We ran r2SCAN on an O atom (bonded to 1 In and 2 Ga at 1.86 to 2.15 Å) in amorphous In-Ga-O with In:Ga = 1:1 (defect-free, quenched sample 3) (remark: such values missed their lab check; a learned potential made the glass) and found that its C_Q (e²qQ/h) of ¹⁷O is 4.84 MHz and its quadrupole asymmetry parameter η is 0.50. We ran rev-vdW-DF2 on atomic F adsorbed on θ-TaN(0001), with a full layer of NH in the places of the next N (coverage 1.12 per nm²) (remark: not checked against measurements; an idealized termination; at best metastable, as a reacted form is lower in r2SCAN+rVV10; a bond of the surface opens) and found that its electronic adsorption energy ΔE<sub>ads</sub>, exothermic negative is -3.62 eV and its adsorption energy relative to ½ F<sub>2</sub> is -2.44 eV. We ran RPBE//rev-vdW-DF2 on the elementary step Ir(CH<sub>2</sub>CHCH<sub>2</sub>)(CO)<sub>3</sub>* + H* → Ir(CO)<sub>3</sub>* + CH<sub>3</sub>CHCH<sub>2</sub>* on Ir(211) (remark: this method puts whole depositions too far uphill) and found that its ΔE of reaction with adsorbates at infinite separation is -2.07 eV. We ran rev-vdW-DF2 on Hf(NH3)CpCl adsorbed on Hf/N-terminated HfN(100) (remark: the program warned about an electronic state) and found that its q<sub>ads</sub> (Bader) is -0.15 e, its work function change upon adsorption at one adsorbate per 1.03 nm² is -0.10 eV and its ω<sub>max</sub> of the adsorbate (harmonic) is 3436 cm⁻¹. We ran r2SCAN + dilute-defect thermodynamics with r2SCAN vibrations on an Al-site vacancy (VAl) in Cu<sub>2</sub>Al<sub>3</sub> (P-3m1) (site of multiplicity 1 and symmetry -3m.) (remark: this method missed its lab check on diffusion in compounds) and found that its base-10 logarithm of the equilibrium number of defects per lattice site at 400 °C in the stoichiometric compound is -4.8, its lg c<sub>d</sub> at thermal equilibrium, 400 °C, +0.2 at.% Al off stoichiometry, c<sub>d</sub> per lattice site is -4.9 and its lg c<sub>d</sub> at thermal equilibrium, 400 °C, +0.2 at.% Cu off stoichiometry, c<sub>d</sub> per lattice site is -4.7. We ran RPBE//rev-vdW-DF2 on NH adsorbed on Si-terminated tetragonal MoSi2(112) precovered with 9.7 N per nm² (1.24 nm² cell) (remark: the same calculation in rev-vdW-DF2 missed its lab check on clean surfaces; the surface itself rearranges; the layer has a lower arrangement that the search missed; may include a further rebuilding of the surface) and found that its ΔE<sub>form</sub> (ref. NH<sub>3</sub>(g) and H<sub>2</sub>(g)) is -0.67 eV and its change in E<sub>ads</sub> with respect to the pristine surface (positive = less strongly bound) is -0.55 eV. When the reaction H2* → 2 H* on Ni/Si-terminated NiSi(111) precovered with 2.6 Si per nm² (1.16 nm² cell) is calculated with harmonic transition-state theory on rev-vdW-DF2 (remark: this method missed its lab check on clean surfaces' barriers), the log10 k<sub>f</sub>(200 °C) in s⁻¹ is 4.7, the log10 k<sub>f</sub>(300 °C) in s⁻¹ is 5.4, the log10 k<sub>f</sub>(400 °C) in s⁻¹ is 5.9, the common logarithm of the rate constant of the back reaction in s⁻¹ per site, at 300 °C and unit coverages is 3.9 and the reactive sticking coefficient at 300 °C (log10) is -5.5. When an isolated pair of neutral Mg and I atoms (lowest electronic state found, relative to the separate atoms) is calculated with scalar-relativistic LDA (remark: not checked against measurements), the V(r = 1.8 Å) is 3.512 eV, the V(r = 2 Å) is -0.149 eV, the V(r = 2.2 Å) is -1.844 eV and the V(r = 2.4 Å) is -2.497 eV. We ran r2SCAN with semicore states on an O atom (bonded to 3 In at 2.05 to 2.25 Å) in amorphous In<sub>2</sub>O<sub>3</sub> (defect-free, quenched sample 4) (remark: such values missed their lab check; a learned potential made the glass) and found that its C_Q (e²qQ/h) of ¹⁷O is 3.96 MHz. We ran detailed balance with unit sticking on optB88-vdW//rev-vdW-DF2 on the POF<sub>3</sub>/Rh(211) adsorption system (remark: the same calculation in rev-vdW-DF2 missed its lab check on binding energies; some starts fell apart, so it may be short-lived) and found that its lg(k<sub>des</sub>/s⁻¹) at T = 200 °C is 7.6, its lg(k<sub>des</sub>/s⁻¹) at T = 300 °C is 9.2 and its lg(k<sub>des</sub>/s⁻¹) at T = 400 °C is 10.2. When a Zr atom occupying a Zn lattice site (ZrZn) in ZnSe is calculated with r2SCAN, the zirconium Bader net charge at a total defect charge of +2 is 2.01 e, the zirconium Bader net charge at a total defect charge of +1 is 1.74 e and the zirconium Bader net charge at a total defect charge of 0 is 1.42 e. When the reaction O-H* + Hf(NMe2)4 → O-Hf(NMe2)3* + HNMe2 (Hf(NMe2)4 = tetrakis(dimethylamido)hafnium) at a full inhibitor layer of (diethylamino)trimethylsilane (bound by SiMe3(NEt2) + H* → SiC3H9* + C4H11N; 2.5 per nm²) on amorphous HfO<sub>2</sub> with 6.7 OH/nm² (1.19 nm² cell) is calculated with ωB97M-V//r2SCAN+rVV10 (remark: not checked against measurements; one patch of a glass that a learned potential made; the top may be a constrained point on the way into the layer), the TS energy relative to separated reactants is 0.68 eV, the barrier height measured from the adsorbed state is 1.70 eV and the shift of the transition-state energy by the inhibitor, inhibited less uninhibited surface, each at its best site is 2.81 eV. We ran RPBE//r2SCAN+rVV10 on the reaction O-H* + O-Hf(NEtMe)3* → (O)2Hf(NEtMe)2* + HNEtMe (later ligand exchange; following O-H* + Hf(NEtMe)4 → O-Hf(NEtMe)3* + HNEtMe; the grafted Hf is bonded to two O of the surface) on amorphous InGaZnO<sub>4</sub> with 6.9 OH/nm² (1.16 nm² cell) (remark: not checked against measurements; may be largely strain; one patch of a glass that a learned potential made; other bonds change too) and found that its reaction energy with products at infinite separation is 1.52 eV and its desorption energy of the gaseous product is 0.75 eV. We ran r2SCAN on [1-100]-tilt (11-26) symmetric grain boundary in hexagonal close-packed ruthenium and found that its distance from the center of the largest interstitial hole to the nearest nucleus is 2.03 angstrom. We ran rev-vdW-DF2 on CH<sub>2</sub>OH adsorbed on the (010) surface of ScSi with mixed Sc/Si termination (lattice parameters c < a < b) and found that its q<sub>ads</sub> (Bader) is -0.69 e, its work function change upon adsorption at one adsorbate per 1.16 nm² is -0.14 eV and its ω<sub>max</sub> of the adsorbate (harmonic) is 3651 cm⁻¹. When the reaction O-H* + MoOCl4 → O-MoOCl3* + HCl at a full inhibitor layer of aniline (bound by aniline + OH* → C6H6N* + H2O; 4.5 per nm²) on amorphous Al<sub>2</sub>O<sub>3</sub> with 7.2 OH/nm² (1.11 nm² cell) is calculated with rev-vdW-DF2//r2SCAN+rVV10 (remark: not checked against measurements; one patch of a glass that a learned potential made; the slab has a lower form), the reaction energy to the fully separated products, referenced to the separated reactants is 2.18 eV. We ran ωB97M-V//ωB97X-D3(BJ) on gaseous MoOClBr⁺ (cation of: bromochlorooxomolybdenum) and found that its ground-state multiplicity is 2. When the gas-phase ion-pair formation e⁻ + InMe3(CO) → InMe3⁻ + CO⁺ + e⁻ is calculated with ωB97M-V//ωB97X-D3(BJ) (remark: not checked against measurements), the 0 K thermochemical limit for the reaction is 14.17 eV. We ran PBEsol (partly with r2SCAN force constants) + T-matrix on a Zr atom occupying a C lattice site (ZrC) in 3C-SiC (F-43m) (neutral, Zr relaxed off the site, like an interstitial beside a vacancy) (remark: not checked against measurements; from a small supercell, whose images affect the defect strongly) and found that its resonant frequency of phonon–defect scattering is 2.8 THz. When the aqueous half-reaction [MoO2(OH)(H2O)3]⁺ + e⁻ ⇌ [MoO(OH)3(H2O)] + H2O is calculated with ωB97M-V/SMD//B3LYP-D4 with 12 explicit outer waters (remark: the method's mean absolute error on like measurements is 0.19 V), the standard electrode potential relative to the standard hydrogen electrode (SHE) is 0.16 V. When the gas-phase ion-pair formation e⁻ + Rh(CO)(N2) → Rh(CO)⁻ + N2⁺ + e⁻ is calculated with ωB97M-V//ωB97X-D3(BJ) (remark: not checked against measurements; unsure, as CCSD(T) disagrees), the 0 K thermochemical limit for the reaction is 15.82 eV. We ran r2SCAN on C interstitial at the coincidence-site-lattice interface between NiAl(110) and Ta-terminated TaN(0001) with the WC structure (one solute atom per 1.51 nm², matched at 13:20 surface cells, rotated by 16.1°, TaN strained by 1.5% and -0.6%) (remark: this method missed its lab check; an idealized interface, with no sites tried inside the TaN; a lower, rearranged form isn't counted; the host has moments that may be an artifact; the conductor would break within itself first) and found that its change in ideal work of separation per segregant atom, Rice-Wang thermodynamic model, segregant on the NiAl fracture surface (negative if embrittling) is 0.88 eV and its ΔW<sub>sep</sub>/A, solute on the NiAl fracture surface is 0.09 J/m². When an O atom (neighbours Ga at 1.87 Å (which has 4 O), Ga at 1.92 Å (4 O), In at 2.15 Å (6 O)) in In-Ga-Zn oxide (amorphous, 2:1:1 metal atomic ratio) (defect-free, quenched sample 7) is calculated with r2SCAN ΔSCF (remark: not checked against measurements; a learned potential made the glass), the core-electron binding energy shift ΔCEBE of O 1s from the O mean in the defect-free film is 0.35 eV. We ran ωB97M-V/SMD//B3LYP-D4 on the aqueous cleavage of the Si-N bond of Si(OPO(OH)2)(OH)2-NHSiH3 (a cluster model of nitride in phosphoric acid) by OH⁻ (3 further explicit waters, etchant at 1 mol/L, associative path) (remark: this method missed its lab check; the change with temperature is unreliable; ωB97M-V's Si-N barriers are far below those from measured etch rates) and found that its Gibbs energy of activation at 80 °C taken as the largest increase from the reactants or any preceding minimum is 58.2 kJ mol⁻¹ and its log10 of the pseudo-first-order Eyring rate constant per bond in s⁻¹ at 80 °C and 1 mol/L etchant is 4.3.